Simulation summary

Crystal; Theory; Result
N hopping along CH2(for O)-Si⁴⁺-CH2(for O) at a Si(110)/SiO2 interface, model A (around 42: Si-O-Si 164° and 121°) at -1.2% strain; r2SCAN (VASP, on a learned potential's structure); "final-state energy relative to the initial state of the hop 1.61 eV; E_mig 3.88 eV"
Mo Σ5(310) GB + 2 C_i (sites 1, 2) in a ×3 cell; PET-MAD (a learned potential); "per-defect segregation energy -1.68 eV; GB energy 0.505 J m-2; excess free volume 0.449 Å"
S-doped Mo Σ3(112) GB (substitution at the open site); LDA (SIESTA, on a learned potential's structure, single-ζ); grain boundary specific resistivity 0.9682 fΩ m²
oxygen on a monolayer of Re on Pt on Pd(111) at -2% strain; the mean of r2SCAN and BEEF-vdW; "adsorption energy ΔE_O at θ = 1/4 ML -3.33 eV; differential E_ad of O (θ from 1/4 to 1/2 ML) -3.21 eV; O adsorption energy (θ = 1/2 → 1 ML) -2.91 eV; work function change at 1/4 ML -0.13 eV; surface-normal vibrational wavenumber of O at 1/4 ML 523 1/cm; energy to exchange the top two layers with adsorbed oxygen 0.80 eV atom⁻¹"